DFT results

Q: What does r²SCAN+rVV10 give for the reaction In-O + NH3 → In-NH2 + H-O of one molecule with one In-O bond in a-InGaZnO4 (site: one bond selected for low TS energy, length: 2.09 Å, attacked In neighbours: 5 O, leaving O neighbours: 1 Zn + 2 In, angles to the bond at O: 93°, 132°) (remark: a learned potential made the glass; a higher saddle may lie on the way)?
A: The theoretical gap of the cell at Γ (at the transition state) is 1.16 eV.